Calculated properties

At the HSE06 on r2SCAN geometries level, an O atom (bonded to 1 Ga and 2 Zn; 1.88 Å from the defect) at an O vacancy holding two H (charge +2; as one H on metal and a hydroxyl; the missing O was bonded to 4 In; nearest metals In at 2.3 Å, In at 2.3 Å, In at 2.3 Å, In at 2.6 Å and Ga at 3.6 Å) in low-density amorphous InGaZnO4 (5.53 g/cm³) (remark: such values missed their lab check; a learned potential made the glass; the sign means little, as η is near 1) shows a ¹⁷O quadrupolar coupling constant C_Q of -3.07 MHz.
At the r2SCAN with semicore states level, an O atom (bonded to 2 In and 2 Ga at 2.04 to 2.22 Å) in amorphous In-Ga oxide (In:Ga = 3:1) (defect-free, quenched sample 1) (remark: such values missed their lab check; a learned potential made the glass) shows a ¹⁷O quadrupolar coupling constant C_Q of 1.44 MHz.
According to r²SCAN, an O atom (bonded to 4 In at 2.10 to 2.38 Å) in amorphous form of In2O3 (non-defective cell, melt-quench realization 2) (remark: such values missed their lab check; a learned potential made the glass; the sign means little, as η is near 1) has a ¹⁷O quadrupolar coupling constant C_Q of -2.25 MHz and an asymmetry η_Q of the quadrupole coupling tensor of 0.97.
At the HSE06 on r2SCAN geometries level, an O atom (bonded to 3 In and 1 Zn at 2.07 to 2.28 Å) in amorphous mixed oxide of indium, gallium and zinc in the atomic proportions 3:1:2 (non-defective cell, melt-quench realization 3) (remark: such values missed their lab check; a learned potential made the glass) shows a ¹⁷O quadrupolar coupling constant C_Q of 4.23 MHz.
According to HSE06 on r2SCAN geometries, an O atom (bonded to 1 In and 2 Ga; 2.89 Å from the defect) at interstitial H (charge +1; as a hydroxyl; nearest metals In at 2.7 Å, Ga at 2.7 Å, In at 2.7 Å, Ga at 2.8 Å and In at 2.9 Å) in a-In-Ga-O (cation ratio In:Ga = 1:1) (remark: such values missed their lab check; a learned potential made the glass; includes a lasting rearrangement of the glass) has a ¹⁷O quadrupolar coupling constant C_Q of 3.33 MHz.
According to HSE06 on r2SCAN geometries, an O atom (bonded to 3 Ga; 3.73 Å from the defect) at an O vacancy holding one H (charge -1; as H on metal; the missing O was bonded to 3 Ga; nearest metals Ga at 1.6 Å, In at 1.8 Å, Ga at 2.1 Å, Ga at 3.1 Å and Ga at 3.4 Å) in amorphous In-Ga oxide (In:Ga = 1:5) (remark: such values missed their lab check; a learned potential made the glass; metals trap two of the electrons, and in HSE06 such forms are almost never as stable as charge +1) has a ¹⁷O quadrupolar coupling constant C_Q of 6.77 MHz.
According to LAK on r2SCAN geometries, an O atom (bonded to 4 Ga; 3.12 Å from the defect) at an O vacancy (charge 0; the missing O was bonded to 2 Ga and 1 Zn; nearest metals Ga at 1.6 Å, Ga at 1.8 Å, Zn at 2.5 Å, Ga at 3.0 Å and Ga at 3.3 Å) in a-Ga-Zn-O (cation ratio Ga:Zn = 5:1) (remark: such values missed their lab check; a learned potential made the glass) has a ¹⁷O quadrupolar coupling constant C_Q of 3.03 MHz.
At the r²SCAN level, an O atom (bonded to 2 Ga and 1 Zn; 2.96 Å from the defect) at an O vacancy holding one H (charge -1; as H on metal; the missing O was bonded to 1 Ga and 3 Zn; nearest metals Ga at 1.5 Å, Zn at 1.7 Å, Zn at 1.8 Å, Zn at 2.0 Å and Ga at 3.3 Å) in amorphous Ga-Zn oxide (Ga:Zn = 1:1) (remark: such values missed their lab check; a learned potential made the glass; metals trap two of the electrons, and in HSE06 such forms are almost never as stable as charge +1; the sign means little, as η is near 1) shows a ¹⁷O quadrupolar coupling constant C_Q of 4.86 MHz and an asymmetry η_Q of the quadrupole coupling tensor of 0.92.
According to r²SCAN, an O atom (bonded to 2 Ga and 1 Zn; to 1 In, 2 Ga and 1 Zn without the defect; 3.20 Å from the defect) at an O vacancy (charge 0; the missing O was bonded to 3 In and 1 Zn; nearest metals Zn at 1.8 Å, In at 2.1 Å, In at 2.6 Å, In at 2.7 Å and Ga at 3.1 Å) in amorphous mixed oxide of indium, gallium and zinc in the atomic proportions 4:2:3 (remark: such values missed their lab check; a learned potential made the glass) has a ¹⁷O quadrupolar coupling constant C_Q of -2.39 MHz and an asymmetry η_Q of the quadrupole coupling tensor of 0.48.
At the HSE06 on r2SCAN geometries level, an O atom (bonded to 2 In and 2 Zn; 2.60 Å from the defect) at interstitial H (charge +1; as a hydroxyl; nearest metals In at 2.5 Å, Zn at 2.6 Å, In at 2.8 Å, In at 2.8 Å and Zn at 2.8 Å) in amorphous mixed oxide of indium, gallium and zinc in the atomic proportions 3:1:1 (remark: such values missed their lab check; a learned potential made the glass; includes a lasting rearrangement of the glass) shows a ¹⁷O quadrupolar coupling constant C_Q of 2.31 MHz.
According to r²SCAN, an O atom (bonded to 2 Ga and 1 Zn at 1.83 to 1.93 Å) in amorphous mixed oxide of indium, gallium and zinc in the atomic proportions 2:2:1 (non-defective cell, melt-quench realization 2) (remark: such values missed their lab check; a learned potential made the glass) has a ¹⁷O quadrupolar coupling constant C_Q of 5.25 MHz and an asymmetry η_Q of the quadrupole coupling tensor of 0.31.
According to r²SCAN, an O atom (bonded to 1 In and 2 Zn; to 2 In and 2 Zn without the defect; 3.49 Å from the defect) at an O vacancy holding one H (charge -1; as H on metal; the missing O was bonded to 1 In, 1 Ga and 1 Zn; nearest metals In at 1.7 Å, In at 2.0 Å, In at 2.3 Å, Zn at 2.3 Å and Zn at 3.7 Å) in amorphous mixed oxide of indium, gallium and zinc in the atomic proportions 5:1:6 (remark: such values missed their lab check; a learned potential made the glass; the structure isn't a minimum in HSE06; metals trap two of the electrons, and in HSE06 such forms are almost never as stable as charge +1) has a ¹⁷O quadrupolar coupling constant C_Q of 2.78 MHz and an asymmetry η_Q of the quadrupole coupling tensor of 0.40.